Crystal; System; Functional; Remark; Decimal log of the ratio of uptake rates on TiN(100) and on SiO2 at 150 °C
pristine TiN(100) against an amorphous SiO2 surface carrying 4.1 OH groups per nm²; "initial uptake of (1-ethyl-1,4-cyclohexadiene)(ethylbenzene)ruthenium after the inhibitor butanal (100 Pa; a full layer wherever it stays), precursor partial pressure 10 Pa"; transition-state theory on optB88-vdW//r²SCAN+rVV10 (no better than guessing on published processes); "r2SCAN+rVV10 missed its lab check on sticking probabilities; first steps on ideal surfaces, not a film's selectivity; one patch of a glass that a learned potential made; the reference surface relaxed to a lower form; the slab has a lower form; this approach missed its lab check on selectivity; uptake on SiO2 is rough; uptake on TiN(100) may be too low"; -56.2